crystal	case	functional	remark	result
gaseous RhH3	name: rhodium trihydride	PBE0-D3(BJ)//ωB97X-D3(BJ)	not checked against measurements	first vertical ionization energy 9.34 eV; adiabatic ionization potential with rearrangement of the cation 8.48 eV; vertical EA 0.17 eV; AEA 0.50 eV; vertical detachment energy (VDE) of the anion 2.74 eV
Re at the Σ11 (332)[1-10] symmetric tilt grain boundary in bcc Mo	one solute atom per 0.93 nm²	r2SCAN meta-GGA	this method missed its lab check	E_seg,min (from a bulk Mo substitutional site, negative if bound) -0.51 eV
V_O with added Se near the a-SiO2/a-InGaZnO4 interface (model 2)	at a depth of 0.5 Å in amorphous InGaZnO4 from interface 1	HSE06 hybrid DFT	one site in one model	net spin moment of the cell at charge +2 0.00 Bohr magnetons; shortest bond distance from the Se atom, to a neighbouring O, charge state +2 1.811 Å; intrinsic atomic orbital (IAO) partial charge of Se in charge state +2 -0.09 e
clean (110)-oriented InP surface	reaction Si2H6(g) → SiH3* + SiH3* (dissociative adsorption; SiH3 goes to the In atom and SiH3 to the P atom) at two top atoms that surface each other across a trough (bare In and bare P), in-plane supercell area of 1.47 nm²	r2SCAN+rVV10	its k-points omit Γ, so the gap may be too wide	highest occupied level of the slab relative to the vacuum level before the reaction -5.61 eV; lowest unoccupied eigenvalue of the slab prior to the step (E_vac = 0) -3.66 eV
Ni at the Cu/TiN coincidence phase boundary with (111) planes facing each other and N-terminated TiN	one solute atom per 0.66 nm², with TiN strained -2.4% and -2.4% to fit a 4:3 surface-cell match at 30° rotation	r2SCAN meta-GGA	not checked against measurements; an idealized interface, with no sites tried inside the TiN	fracture-surface segregation energy of a solute in Cu, from a bulk substitutional site to the Cu fracture surface, negative if bound 0.03 eV
amorphous InGaZnO4 with 6.9 OH per nm²	Cl atom (bonded to Ga of the surface) of reacted Si2Cl6 (split into Cl5Si2 (on O) and Cl (on Ga)), coverage 0.86 per nm²	HSE06 ΔSCF on r2SCAN+rVV10 geometries	its lab check passed, but had no case like this; one small patch, and a learned potential made the glass; the surface is metastable, as it has a lower form; other products may be lower	binding energy Eb of the chlorine 2p3/2 level with respect to the vacuum level of the surface without adsorbates (calibrated to one measured line) 203.54 eV
gas-phase reaction MoOCl3 → MoOCl2 + Cl	-	r2SCAN-D4//PBE0-D3(BJ)	-	298 K enthalpy of reaction 348.3 kJ mol⁻¹
adsorbate-free W (110) facet	C atom (in C5H5; bonded to H and 2 C, and to W of the surface; C-C 1.47 to 1.49 Å, C-surface W 2.14 Å; one of 2 alike) of the adsorbed product of the step RuCp2 → Ru(C5H5)* + C5H5*, surface coverage 0.88 nm⁻²	r2SCAN+rVV10	the product may have lower forms	C–H bond length 1.08 Å; height h above the top non-H atom of the adsorbate-free slab 2.2 Å